Relaxed structures from a DFT study of randomly placed Br atoms on Mo sites in Mo (Im-3m); 6.0 per 100 lattice sites

They can include metastable forms, forms that only their symmetry keeps from distorting, and reference structures, such as a clean host or a free molecule. Many lattices were held, and may come from another functional. Learned potentials proposed many of the starting structures, and made any amorphous part.

A periodic cell (12 Br and 188 Mo atoms), relaxed in PBEsol with the lattice free:
200
Lattice="-3.1282 -6.2501 -12.5134 3.1291 -12.5053 6.2592 -14.0792 -1.5633 4.6934" pbc="T T T"
Mo -4.699 -7.772 -10.956
Mo -6.252 -9.39 -9.386
Mo -3.119 -9.377 -9.372
Mo -6.242 -6.264 -9.355
Mo -3.1 -6.268 -9.39
Mo -1.566 -14.074 -7.833
Mo -7.828 -10.877 -7.824
Mo -1.558 -10.95 -7.816
Mo -14.052 -7.758 -7.797
Mo -10.939 -7.802 -7.83
Mo -7.823 -7.804 -7.819
Mo -4.7 -7.809 -7.828
Mo -1.572 -7.823 -7.821
Mo -4.685 -4.751 -7.812
Mo -4.683 -10.914 -7.741
Mo -6.253 -15.621 -6.264
Mo -6.251 -12.5 -6.255
Mo -3.123 -12.489 -6.272
Mo -9.378 -9.377 -6.261
Mo -6.265 -9.369 -6.25
Mo -12.522 -6.254 -6.263
Mo -9.379 -6.268 -6.252
Mo -3.123 -6.27 -6.264
Mo -3.128 -15.64 -6.183
Mo -12.511 -12.529 -6.224
Mo -9.381 -12.497 -6.248
Mo -15.658 -9.357 -6.24
Mo -12.498 -9.377 -6.242
Mo -3.119 -9.372 -6.227
Mo -6.244 -6.269 -6.24
Mo -1.551 -14.052 -4.787
Mo -1.582 -4.677 -4.773
Mo -7.868 -17.203 -4.686
Mo -1.502 -17.214 -4.686
Br -4.722 -17.127 -4.711
Mo -14.091 -14.069 -4.69
Mo -10.96 -14.043 -4.689
Mo -4.705 -13.99 -4.687
Mo -10.942 -10.949 -4.705
Mo -7.814 -10.935 -4.687
Mo -4.691 -10.935 -4.688
Mo -1.571 -10.937 -4.707
Mo -10.962 -7.879 -4.735
Mo -14.071 -7.809 -4.686
Mo -7.817 -7.805 -4.713
Mo -4.688 -7.805 -4.691
Mo -1.565 -7.806 -4.696
Mo -7.756 -4.676 -4.709
Mo -4.688 -4.686 -4.687
Mo -7.847 -14.068 -4.639
Mo -14.054 -10.944 -4.645
Mo 0.008 -12.485 -3.198
Mo -9.391 -9.391 -3.174
Mo -9.38 -6.239 -3.176
Mo -9.395 -18.752 -3.136
Mo -6.267 -18.768 -3.119
Mo -12.513 -15.621 -3.119
Mo -9.398 -15.639 -3.125
Mo -6.262 -15.614 -3.128
Mo -3.147 -15.642 -3.146
Mo -0.004 -15.643 -3.133
Mo -12.505 -12.494 -3.105
Mo -9.392 -12.507 -3.119
Mo -6.278 -12.48 -3.127
Mo -3.145 -12.498 -3.138
Mo -12.516 -9.369 -3.099
Mo -6.255 -9.368 -3.133
Mo -3.122 -9.386 -3.116
Mo -15.638 -6.265 -3.127
Mo -12.508 -6.267 -3.114
Mo -6.258 -6.253 -3.13
Mo -3.139 -6.261 -3.13
Mo -6.255 -3.121 -3.126
Mo -3.121 -3.127 -3.118
Br -1.717 -14.203 -1.742
Mo -14.06 -20.296 -1.561
Mo -14.074 -17.187 -1.579
Mo -7.82 -17.2 -1.611
Mo -14.065 -14.062 -1.582
Mo -10.947 -14.086 -1.564
Mo -7.814 -14.077 -1.567
Mo -10.948 -10.96 -1.57
Mo -14.083 -10.938 -1.568
Mo -7.827 -10.949 -1.557
Mo -4.703 -10.942 -1.573
Mo -1.575 -10.882 -1.577
Mo -14.08 -7.815 -1.577
Mo -10.99 -7.811 -1.628
Mo -7.776 -7.816 -1.633
Mo -4.68 -7.811 -1.568
Mo -1.57 -7.842 -1.564
Mo -14.062 -4.682 -1.571
Mo -7.825 -4.678 -1.564
Mo -4.734 -4.685 -1.566
Mo -1.569 -1.508 -1.55
Mo -10.946 -17.191 -1.55
Mo -4.701 -17.209 -1.508
Mo -4.775 -14.068 -1.542
Mo -10.934 -4.703 -1.484
Br -1.509 -4.681 -1.549
Mo -0.014 -9.349 -0.073
Mo -12.53 -18.748 0.004
Mo 0.002 -15.697 0.001
Mo -12.517 -15.635 0.002
Mo -9.398 -15.614 -0.017
Mo -6.263 -15.62 0.006
Mo -3.126 -15.628 0
Mo -9.414 -12.558 -0.003
Mo -12.531 -12.515 0.007
Mo -6.274 -12.492 -0.001
Mo -3.201 -12.479 0.015
Mo -12.56 -9.386 0.017
Mo -6.214 -9.382 -0.009
Mo -3.136 -9.391 0.009
Br -9.337 -9.348 -0.004
Mo -12.594 -6.267 0.009
Br -9.387 -6.276 0.027
Mo -3.179 -6.319 0.013
Mo 0.058 -6.313 0.005
Mo -6.243 -6.249 -0.017
Mo -6.285 -3.115 -0.008
Mo -3.173 -3.084 0.002
Mo -0.024 -3.062 -0.004
Mo -9.384 -3.049 -0.007
Br 0.032 -12.549 0.075
Mo 1.476 -10.952 1.536
Mo -4.691 -7.814 1.522
Mo -10.923 -4.689 1.485
Mo -11.008 -17.184 1.569
Br -7.829 -17.171 1.634
Mo -10.947 -14.075 1.568
Mo -4.692 -14.067 1.577
Mo -1.556 -14.074 1.643
Mo 1.59 -14.071 1.587
Mo -7.81 -14.024 1.55
Mo -10.958 -10.964 1.565
Mo -4.687 -10.953 1.556
Mo -14.071 -10.934 1.564
Mo -7.805 -10.937 1.574
Mo -1.596 -10.927 1.587
Mo -1.558 -7.871 1.567
Mo -14.099 -7.809 1.573
Mo -10.988 -7.82 1.628
Mo -7.775 -7.813 1.643
Br -1.652 -4.763 1.608
Mo -14.087 -4.699 1.561
Mo -7.821 -4.701 1.583
Mo -4.758 -4.678 1.556
Mo -7.814 -1.571 1.575
Mo -4.691 -1.606 1.567
Mo -9.368 -15.651 3.143
Mo -12.433 -15.616 3.141
Mo -6.249 -15.614 3.139
Mo -12.484 -12.49 3.109
Mo -9.371 -12.497 3.077
Mo -6.261 -12.507 3.123
Mo -3.138 -12.507 3.126
Mo -12.506 -9.369 3.133
Mo -6.283 -9.39 3.136
Mo -3.186 -9.381 3.122
Br 0.08 -9.338 3.125
Mo -12.444 -6.268 3.134
Mo -6.265 -6.249 3.112
Mo -3.126 -6.248 3.131
Mo 0.001 -6.158 3.108
Mo -12.543 -3.136 3.124
Mo -9.383 -3.098 3.103
Mo -6.278 -3.123 3.125
Mo -0.017 -12.555 3.199
Mo -9.401 -9.397 3.172
Mo -9.396 -6.237 3.183
Br -11.005 -4.624 4.627
Mo -10.87 -14.066 4.69
Mo -7.807 -14.075 4.665
Mo -4.671 -14.058 4.699
Mo -1.569 -14.084 4.73
Mo -4.702 -10.988 4.684
Mo -10.967 -10.95 4.691
Mo -7.809 -10.937 4.691
Mo -1.569 -10.944 4.652
Mo 1.578 -10.943 4.705
Mo -10.931 -7.869 4.721
Mo -7.842 -7.815 4.704
Br -4.58 -7.778 4.743
Mo -1.474 -7.817 4.688
Mo -7.775 -4.692 4.709
Mo -3.131 -12.502 6.238
Mo -9.38 -15.689 6.277
Br -9.416 -12.535 6.259
Mo -6.22 -12.515 6.253
Mo 0.003 -12.48 6.257
Mo -12.51 -9.378 6.26
Mo -6.276 -9.391 6.279
Mo -9.379 -9.348 6.26
Mo -12.465 -6.231 6.253
Mo -10.957 -14.075 7.816
Mo -7.821 -14.065 7.848
Mo -10.864 -10.962 7.823
Mo -7.802 -10.903 7.829
Mo -9.376 -12.516 9.441

A periodic cell (12 Br and 188 Mo atoms), relaxed in PBEsol with the lattice free:
200
Lattice="0.0034 -6.257 -12.5079 -12.515 -6.2591 3.1314 -6.2557 12.5184 -6.2545" pbc="T T T"
Mo -7.74 4.729 -17.225
Mo -18.741 -0.001 -15.559
Mo -15.698 0.035 -15.638
Mo -9.323 -0.005 -15.624
Mo -6.256 0.022 -15.637
Mo -3.129 0.024 -15.621
Mo -9.38 3.105 -15.63
Mo -6.241 3.131 -15.627
Mo -12.499 3.195 -15.641
Mo -6.255 6.259 -15.621
Mo -17.208 -1.566 -14.067
Mo -14.093 -1.564 -14.066
Mo -7.816 -1.552 -14.057
Mo -10.953 -1.537 -14.054
Mo -4.696 -1.471 -14.06
Mo -14.067 1.565 -14.083
Mo -10.952 1.568 -14.059
Mo -7.811 1.573 -14.062
Mo -4.687 1.575 -14.067
Mo -7.81 4.701 -14.08
Mo -17.21 1.57 -13.999
Mo -10.945 4.707 -13.986
Mo -9.488 -6.253 -12.454
Mo -12.545 -6.229 -12.491
Mo -3.068 -6.222 -12.507
Mo -15.633 -3.122 -12.523
Mo -12.504 -3.12 -12.514
Mo -9.398 -3.111 -12.506
Mo -3.092 -3.1 -12.51
Mo -6.274 -3.029 -12.497
Mo -15.626 -0.009 -12.511
Mo -9.385 0.004 -12.506
Mo -6.254 0.025 -12.494
Mo -3.116 0.018 -12.5
Mo -15.623 3.136 -12.516
Mo -12.517 3.126 -12.507
Mo -9.378 3.125 -12.504
Mo -6.265 3.132 -12.515
Mo -9.371 6.262 -12.498
Mo -6.271 6.26 -12.511
Mo -12.512 0.007 -12.442
Mo -7.874 -7.777 -10.97
Mo -17.207 1.566 -11.007
Mo -4.682 4.624 -11.011
Mo -10.951 4.672 -10.956
Mo -14.074 -7.823 -10.933
Mo -10.965 -7.728 -10.861
Mo -14.069 -4.69 -10.949
Mo -10.971 -4.674 -10.93
Mo -7.864 -4.677 -10.938
Mo -1.566 -4.682 -10.934
Mo -4.712 -4.621 -10.876
Mo -17.196 -1.561 -10.946
Mo -14.087 -1.562 -10.932
Mo -10.943 -1.563 -10.934
Mo -7.817 -1.557 -10.947
Mo -4.677 -1.546 -10.931
Mo -14.074 1.571 -10.938
Mo -10.934 1.569 -10.937
Mo -7.815 1.563 -10.944
Mo -4.689 1.57 -10.942
Mo -14.083 4.685 -10.95
Mo -7.813 4.687 -10.947
Mo -7.873 7.812 -10.95
Br -4.55 -7.882 -10.81
Mo -12.518 6.254 -9.45
Mo -12.494 -9.376 -9.356
Mo -9.349 -9.372 -9.377
Mo -12.519 -6.231 -9.358
Mo -9.382 -6.242 -9.358
Mo -3.109 -6.247 -9.353
Mo -15.635 -3.134 -9.393
Mo -12.511 -3.121 -9.371
Mo -9.377 -3.134 -9.39
Mo -6.259 -3.11 -9.366
Mo -3.132 -3.136 -9.392
Mo -15.625 -0.005 -9.406
Mo -12.512 -0.006 -9.383
Mo -9.389 0.002 -9.373
Mo -6.262 -0.001 -9.376
Mo -3.132 -0.014 -9.387
Mo -15.63 3.144 -9.384
Mo -12.506 3.129 -9.385
Mo -9.382 3.122 -9.388
Mo -6.261 3.114 -9.383
Mo -9.388 6.204 -9.392
Mo -6.262 6.256 -9.391
Mo -6.19 9.274 -9.404
Mo -6.262 -6.247 -9.288
Br -17.204 1.553 -7.898
Br -4.738 4.728 -7.888
Mo -14.068 -7.827 -7.813
Mo -10.955 -7.816 -7.801
Mo -7.825 -7.826 -7.81
Mo -14.086 -4.699 -7.807
Mo -10.946 -4.689 -7.815
Mo -7.814 -4.7 -7.812
Mo -4.692 -4.692 -7.81
Mo -1.56 -4.695 -7.816
Mo -14.078 -1.565 -7.814
Mo -10.954 -1.569 -7.834
Mo -7.812 -1.583 -7.828
Mo -4.69 -1.562 -7.815
Mo -1.554 -1.567 -7.817
Mo -4.673 1.503 -7.819
Mo -14.036 1.554 -7.798
Mo -10.957 1.566 -7.836
Mo -7.814 1.574 -7.829
Mo -17.204 4.749 -7.819
Mo -14.092 4.687 -7.822
Mo -10.941 4.68 -7.833
Mo -7.869 4.699 -7.816
Mo -10.954 7.799 -7.805
Mo -7.826 7.827 -7.809
Mo -12.503 -3.12 -6.25
Mo -3.139 -3.131 -6.31
Mo -15.62 -0.007 -6.255
Mo -12.506 -0.003 -6.264
Mo -9.386 -0.003 -6.324
Mo -6.258 -0.024 -6.256
Mo -3.118 -0.018 -6.252
Mo -15.635 3.137 -6.253
Mo -6.263 3.126 -6.267
Br -12.396 6.203 -6.314
Mo -6.263 9.38 -6.254
Mo -12.525 -9.377 -6.25
Mo -9.378 -6.269 -6.247
Mo -12.511 -6.244 -6.239
Mo -6.243 -6.233 -6.232
Mo -15.621 -3.149 -6.243
Mo -9.387 -3.137 -6.243
Mo -6.255 -3.122 -6.243
Mo -12.517 3.071 -6.239
Mo -9.393 3.122 -6.233
Mo -3.11 3.115 -6.24
Mo -15.608 6.26 -6.24
Mo -9.327 6.256 -6.243
Mo -6.27 6.262 -6.249
Mo -9.392 9.352 -6.145
Mo -10.968 -1.575 -4.773
Mo -4.716 1.585 -4.781
Mo -10.945 -7.83 -4.683
Mo -14.079 -4.683 -4.687
Mo -10.952 -4.709 -4.708
Mo -7.84 -4.692 -4.7
Mo -4.695 -4.707 -4.693
Mo -14.037 -1.566 -4.679
Mo -4.682 -1.57 -4.695
Mo -7.814 -1.543 -4.693
Mo -1.557 -1.542 -4.685
Mo -14.079 1.532 -4.677
Mo -10.928 1.552 -4.707
Mo -7.802 1.591 -4.709
Mo -1.596 1.585 -4.702
Mo -17.25 4.607 -4.696
Mo -14.151 4.625 -4.696
Mo -10.899 4.663 -4.701
Mo -7.787 4.686 -4.693
Mo -10.932 7.767 -4.662
Mo -7.797 7.829 -4.686
Mo -4.694 7.829 -4.689
Mo -14.025 7.864 -4.697
Mo -17.188 1.595 -4.62
Mo -4.672 4.693 -4.636
Mo -12.533 -6.274 -3.174
Mo -6.175 0.006 -3.191
Br -9.273 0.094 -3.245
Mo -12.509 -9.385 -3.129
Mo -9.383 -6.278 -3.133
Mo -12.515 -3.175 -3.129
Mo -9.383 -3.241 -3.092
Mo -6.333 -3.145 -3.143
Mo -15.651 0.02 -3.111
Mo -12.565 -0.001 -3.135
Mo -3.236 0.108 -3.143
Mo -12.517 3.085 -3.138
Mo -3.099 3.125 -3.111
Mo -15.636 3.158 -3.128
Mo -9.391 3.199 -3.113
Mo -6.265 3.154 -3.129
Br -12.544 6.237 -3.13
Br -3.16 -3.111 -2.992
Mo -10.958 -4.801 -1.626
Br -10.959 -1.715 -1.551
Mo -4.726 -1.674 -1.612
Mo -7.777 -1.572 -1.567
Mo -1.604 -1.601 -1.572
Mo -14.122 -1.545 -1.568
Mo -14.096 1.555 -1.559
Mo -10.983 1.647 -1.554
Mo -7.917 1.57 -1.554
Br -4.615 1.76 -1.627
Mo -7.806 -4.709 -1.549
Mo -1.527 1.516 -1.517
Br -12.676 -6.427 0.041
Mo -9.373 -3.138 0.026
Mo -6.283 -3.14 0.002
Mo -12.512 -3.008 -0.027
Br -6.389 -0.001 -0.033
Br -10.81 -4.56 1.584

A periodic cell (12 Br and 188 Mo atoms), relaxed in PBEsol with the lattice free:
200
Lattice="-0.0038 12.512 6.2544 0.0062 6.2595 -12.5155 -15.6476 0.0007 0.0082" pbc="T T T"
Mo -3.108 6.265 -12.506
Mo -14.082 7.825 -10.952
Mo -7.817 7.825 -10.961
Mo -4.708 7.772 -10.957
Mo -1.566 7.813 -10.969
Mo -10.931 7.81 -10.948
Br -15.443 9.371 -9.481
Mo -15.638 6.199 -9.363
Mo -6.27 6.247 -9.424
Mo -12.52 6.252 -9.383
Mo -9.401 6.254 -9.383
Mo -3.128 6.264 -9.382
Mo -12.416 9.394 -9.364
Mo -9.38 9.372 -9.378
Mo -6.266 9.376 -9.382
Mo -3.243 9.371 -9.385
Mo -6.27 12.526 -9.376
Mo -12.485 12.533 -9.322
Mo -1.562 14.153 -7.886
Mo -14.088 4.689 -7.824
Mo -10.961 4.703 -7.822
Mo -7.82 4.699 -7.834
Mo -4.678 4.674 -7.835
Mo -1.565 4.681 -7.821
Mo -14.064 7.808 -7.826
Mo -10.935 7.828 -7.825
Mo -7.828 7.843 -7.834
Mo -4.7 7.827 -7.823
Mo -1.564 7.753 -7.802
Mo -10.911 10.939 -7.821
Br -1.826 10.876 -7.848
Mo -13.994 10.96 -7.809
Mo -7.807 10.962 -7.837
Mo -14.047 14.132 -7.834
Mo -10.918 14.09 -7.82
Mo -7.803 14.076 -7.838
Mo -4.696 14.078 -7.818
Mo -4.768 10.977 -7.73
Br -15.452 12.513 -6.364
Mo -3.137 3.134 -6.25
Mo -9.454 6.246 -6.263
Mo -12.522 6.325 -6.254
Mo -3.062 6.257 -6.298
Mo -12.433 12.446 -6.252
Mo -9.379 12.507 -6.31
Br -12.485 15.63 -6.327
Mo -6.271 15.631 -6.255
Mo -3.154 15.679 -6.26
Mo -6.267 18.741 -6.259
Mo -9.317 3.137 -6.24
Mo -0.035 3.136 -6.235
Mo -15.638 6.24 -6.249
Br -6.299 6.287 -6.213
Mo -3.169 9.344 -6.231
Mo -0.011 9.309 -6.179
Mo -12.495 9.398 -6.242
Mo -9.377 9.385 -6.248
Mo -6.291 9.439 -6.23
Mo -6.284 12.513 -6.235
Mo -3.192 12.512 -6.24
Mo -9.325 15.654 -6.247
Mo -0.066 15.731 -6.249
Mo -4.705 4.689 -4.757
Mo -14.107 4.724 -4.68
Mo -10.947 4.694 -4.687
Mo -7.823 4.69 -4.666
Mo -1.572 4.696 -4.686
Mo -14.096 7.842 -4.697
Mo -10.96 7.83 -4.697
Mo -7.831 7.803 -4.676
Mo -4.699 7.811 -4.742
Mo -1.572 7.8 -4.672
Mo -14.086 10.94 -4.668
Mo -10.935 10.933 -4.687
Mo -7.812 10.935 -4.691
Mo -4.696 10.941 -4.672
Mo -14.03 14.07 -4.729
Mo -10.954 14.088 -4.679
Mo -7.81 14.08 -4.698
Mo -4.75 14.072 -4.7
Mo -14.085 17.218 -4.702
Mo -10.944 17.222 -4.699
Mo -7.815 17.218 -4.697
Mo -4.694 17.201 -4.698
Mo -1.579 17.257 -4.697
Mo -1.577 10.876 -4.61
Br -1.6 14.103 -4.564
Mo -12.51 6.267 -3.168
Mo -3.087 6.254 -3.198
Mo -15.642 3.138 -3.121
Mo -12.517 3.143 -3.083
Mo -9.39 3.138 -3.122
Mo -6.252 3.126 -3.137
Mo -3.139 3.13 -3.129
Mo -6.293 6.225 -3.083
Mo -15.62 6.254 -3.134
Mo -9.41 6.256 -3.139
Mo -9.396 9.342 -3.122
Mo -15.631 9.379 -3.1
Mo -12.516 9.397 -3.132
Mo -6.254 9.382 -3.119
Mo -3.116 9.391 -3.138
Mo -12.589 12.506 -3.136
Mo -6.248 12.503 -3.12
Mo -3.156 12.517 -3.087
Br -9.511 12.656 -3.128
Mo -6.267 15.645 -3.119
Mo -15.64 15.658 -3.105
Mo -12.536 15.652 -3.147
Mo -9.385 15.727 -3.115
Mo -3.145 15.657 -3.115
Mo 0.002 12.516 -3.042
Mo -4.691 1.491 -1.56
Mo -14.089 1.552 -1.568
Mo -10.937 1.554 -1.57
Mo -7.818 1.57 -1.557
Mo -1.566 1.563 -1.577
Mo -14.081 4.694 -1.559
Mo -10.937 4.685 -1.566
Mo -7.862 4.687 -1.566
Mo -1.531 4.694 -1.59
Mo -10.929 7.835 -1.579
Br -4.705 7.769 -1.563
Mo -1.53 7.823 -1.556
Mo -14.088 7.852 -1.577
Mo -14.104 10.964 -1.556
Mo -10.96 10.971 -1.559
Mo -4.688 11.009 -1.558
Mo -14.088 14.089 -1.569
Mo -10.956 14.094 -1.556
Mo -7.83 14.072 -1.559
Mo -4.692 14.068 -1.565
Br -4.684 4.644 -1.546
Mo -7.857 7.819 -1.548
Mo -7.801 10.925 -1.541
Mo -1.579 10.943 -1.54
Mo -1.567 14.075 -1.496
Mo -0.002 3.122 -0.078
Mo -15.64 0.013 0.003
Mo -12.516 0.042 0.01
Mo -9.395 0.003 0.005
Mo -12.507 3.055 -0.005
Mo -9.399 3.122 0.008
Mo -6.297 3.078 -0.017
Mo -3.093 3.073 0.013
Mo -9.373 6.266 -0.003
Mo -6.358 6.313 0.03
Mo -0.023 6.269 -0.019
Mo -15.638 9.392 0.01
Mo -12.495 9.447 -0.024
Mo -9.393 9.39 -0.001
Mo -6.284 9.417 0
Mo -3.119 9.408 0.01
Mo -15.643 12.513 0.022
Mo -12.52 12.459 0.002
Mo -6.265 12.522 0.01
Mo -3.132 12.52 0.027
Br -12.45 15.567 -0.017
Mo -6.27 15.576 -0.013
Br -12.552 6.186 0.081
Mo -3.026 6.288 0.056
Mo -9.376 12.499 0.061
Mo -14.062 4.687 1.548
Br -4.644 4.673 1.543
Mo -1.481 4.703 1.484
Mo -10.935 4.693 1.564
Mo -7.86 4.693 1.561
Mo -14.104 7.807 1.578
Mo -10.941 7.837 1.564
Mo -7.821 7.825 1.568
Mo -1.569 7.835 1.559
Mo -4.694 7.864 1.614
Mo -14.098 10.95 1.565
Mo -7.818 10.943 1.573
Mo -1.572 10.948 1.56
Mo -10.936 10.96 1.57
Mo -4.698 10.953 1.557
Mo -14.088 14.079 1.577
Mo -10.938 14.081 1.574
Mo -7.81 14.063 1.584
Mo -4.695 14.072 1.57
Mo -1.585 14.079 1.566
Mo -9.391 6.256 3.127
Mo -3.149 6.27 3.126
Mo -15.645 6.351 3.071
Mo -15.634 9.413 3.119
Mo -12.514 9.394 3.059
Mo -9.398 9.385 3.121
Mo -6.259 9.395 3.143
Mo -3.115 9.386 3.139
Mo -15.635 12.525 3.131
Mo -12.519 12.515 3.128
Mo -9.398 12.521 3.139
Mo -6.273 12.507 3.123
Mo -3.119 12.503 3.128
Mo -4.69 10.94 4.704
Mo -14.103 10.963 4.679
Mo -10.938 10.953 4.674
Mo -7.81 10.952 4.694
Mo -1.579 10.968 4.682
